Computed values

interstitial O near the interface of amorphous SiO2 on amorphous InGaZnO4, 4.7 Å into the amorphous InGaZnO4 from interface 1, bonded to 1 In + 1 O + 1 Zn at charge +2, bonded to 1 Ga + 1 In + 1 Zn at charge -2
functional: HISS
remark: one site in one model; shallow levels aren't counted
stable charge state at the VBM of amorphous InGaZnO₄: 2 e
q at EF = E_CBM of amorphous InGaZnO₄: -2 e

substitutional N on an O site with added H near the amorphous Al₂O₃/amorphous InGaZnO₄ interface, within non-crystalline InGaZnO₄, 0.2 Å from interface no. 1
functional: HISS
remark: one site in one model; shallow levels aren't counted; the passivant doesn't stay bonded at the defect; includes a wider rearrangement of the stack; a more oxidized form may be more stable; its depth differs with its charge
stable charge state at the VBM of amorphous InGaZnO₄: 6 e
q at EF = E_CBM of amorphous InGaZnO₄: 0.00 e

substitutional Mg on an Ga site with added H near the amorphous HfO₂/amorphous InGaZnO₄ interface, within non-crystalline InGaZnO₄, 3.1 Å from interface no. 1
functional: TASK
remark: one site in one model; shallow levels aren't counted; its depth differs with its charge
stable charge state at the VBM of amorphous InGaZnO₄: 2 e
q at EF = E_CBM of amorphous InGaZnO₄: 0.00 e